At the PBE level, WGeSiO$_6$ (P2) shows a W-site bond length averaged over the 4 nearest neighbours of 1.880 Å.
According to r2SCAN, Pb$_2$WO$_5$ (C2/m) has a W-site bond length averaged over the 4 nearest neighbours of 1.792 Å.
At the PBEsol level, WSi$_3$O$_8$ (C2) (remark: doubtful: a missing or small moment may come from starting with too little spin, or none) shows a W-site bond length averaged over the 4 nearest neighbours of 1.870 Å.